DFT results

PBEsol with the coupling to phonons run on B1 thorium monoselenide finished: Sommerfeld coefficient = 4.45 mJ/(mol K²)
PBEsol with the coupling to phonons run on Ni3InSnS2 in R-3m finished: Sommerfeld coefficient = 10.52 mJ/(mol K²)
PBEsol with the coupling to phonons run on cubic InAuTi₆ in Pm3̄ finished: Sommerfeld coefficient = 37.10 mJ/(mol K²)
PBEsol with the coupling to phonons run on tetragonal Ru₂KAs₂ in I4/mmm finished: Sommerfeld coefficient = 7.29 mJ/(mol K²)
PBEsol with the coupling to phonons run on ThGeSe in I4/mmm finished: Sommerfeld coefficient = 2.37 mJ/(mol K²)
PBEsol with the coupling to phonons run on tetragonal RhNbScH₂ in P4/nmm finished: Sommerfeld coefficient = 9.01 mJ/(mol K²)
PBEsol with the coupling to phonons run on trigonal IrAc₃ in P3̄m1 finished: Sommerfeld coefficient = 13.26 mJ/(mol K²)
PBEsol with the coupling to phonons run on hexagonal RhYP in P6₃/mmc finished: Sommerfeld coefficient = 8.30 mJ/(mol K²)